At the optB88-vdW level, HfN<sub>4</sub>Si<sub>2</sub> (Cc, monoclinic) (under 6 GPa) shows a calculated E<sub>g</sub> (direct) of 2.157 eV.

According to r²SCAN+rVV10, a 2D form of Ge<sub>2</sub>SeTe (-2% in-plane uniaxial strain perpendicular to the shortest lattice vector) has a calculated electronic band gap of 0.66 eV.